Computed values

YBi2SbS6 (Cm), sheet, 1 layer | HSE06@PBE | computed lowest direct bandgap: 2.200 eV